Simulation summary

Al2Ti in Cmmm ((100) top surface, current along [001], single crystal with fully diffuse surfaces, with the a axis shorter than b) was studied in r²SCAN + a Boltzmann size-effect model (remark: not checked against measurements; its bulk resistivity comes from a calculation that missed its lab check), where its line resistivity at 295 K (5 nm CD, aspect ratio 1) equals 66.2 micro-ohm cm, its line resistivity at 295 K (10 nm CD, aspect ratio 1) equals 44.6 micro-ohm cm and its line resistivity at 295 K (20 nm CD, aspect ratio 1) equals 33.2 micro-ohm cm. Within r²SCAN + a Boltzmann size-effect model, LiNi2Si (lithium nickel silicide) in Fm-3m, #225 ((110)-oriented single crystal, current in the (110) plane at 90° to [1-10], completely diffuse boundary scattering at the surfaces) (remark: not checked against measurements; its bulk resistivity comes from a calculation that missed its lab check) is found to have a line resistivity at 295 K (5 nm CD, aspect ratio 1) of 20.0 micro-ohm cm, a line resistivity at 295 K (10 nm CD, aspect ratio 1) of 13.7 micro-ohm cm and a line resistivity at 295 K (20 nm CD, aspect ratio 1) of 10.2 micro-ohm cm.